Simulation summary

When a platinum substitutional on germanium in tetragonal GeO$_{2}$ (charge +1, spin 1/2, about D2h symmetry, nucleus: Ge with 6 O at 1.85 to 1.92 Å, 3.48 Å from the atom with the most spin, mean of 4 alike) is calculated with HSE, the quadrupole coupling eQVzz/h of ⁷³Ge is 15.8 MHz, the field-gradient asymmetry η is 0.11, the net spin on the atom (in its Voronoi cell) is -0.002 electrons, the net s spin on the atom (in its PAW sphere) is -0.001 electrons and the net p spin on the atom (in its PAW sphere) is -0.002 electrons.